* Y5Ru4Te5 (P4/n): r2SCAN+rVV10 bulk modulus B0 93 GPa